Computed values

Task: estimate the r2SCAN result for Au₂YGe₂ (I4/mmm, tetragonal).
Answer: reflectance (450 nm) 52 %, reflectance (550 nm) 52 %, reflectance (633 nm) 50 % and reflectance (650 nm) 50 %

Task: estimate the r2SCAN result for Ni₈As₂P (C2/m, monoclinic).
Answer: reflectance (450 nm) 45 %, reflectance (550 nm) 52 %, reflectance (633 nm) 58 % and reflectance (650 nm) 58 %

Q: What does r2SCAN give for PdTiHf (P4/nmm, tetragonal)?
A: The reflectance (450 nm) is 52 %, the reflectance (550 nm) is 57 %, the reflectance (633 nm) is 65 % and the reflectance (650 nm) is 65 %.

Q: What does r2SCAN give for PdRhCa (Imma, orthorhombic)?
A: The reflectance (450 nm) is 58 %, the reflectance (550 nm) is 60 %, the reflectance (633 nm) is 67 % and the reflectance (650 nm) is 68 %.

Q: What does r2SCAN give for SrIrIn (Pnma)?
A: The reflectance (450 nm) is 57 %, the reflectance (550 nm) is 61 %, the reflectance (633 nm) is 58 % and the reflectance (650 nm) is 57 %.

Task: estimate the r2SCAN result for Mn₅CuS₈ (F4̄3m, cubic).
Answer: reflectance (450 nm) 35 %, reflectance (550 nm) 29 %, reflectance (633 nm) 35 % and reflectance (650 nm) 33 %

Q: What does r2SCAN give for Al₆CuPdBa₂ (R3̄m, rhombohedral)?
A: The reflectance (450 nm) is 57 %, the reflectance (550 nm) is 58 %, the reflectance (633 nm) is 54 % and the reflectance (650 nm) is 54 %.

Task: estimate the r2SCAN result for Ga₄PdNi₃La₂ (P4̄m2, tetragonal).
Answer: reflectance (450 nm) 49 %, reflectance (550 nm) 55 %, reflectance (633 nm) 60 % and reflectance (650 nm) 60 %